Computed values

* ZrBa4O6 (10-11) (space group R-3c), Ba-terminated, with O beneath, from the bulk band edges: HSE ionisation energy 4.60 eV
* double perovskite CaBa2TeO6, Sb_Te, at the allowed chemical potentials that minimize its formation energy: r²SCAN with HSE06 band edges defect formation energy ΔH_D,q (q = +1, E_F = E_V) 0.43 eV, defect formation energy ΔH_D,q (q = 0, E_F = E_V) 0.45 eV, defect formation energy ΔH_D,q (q = -1, E_F = E_V) 1.54 eV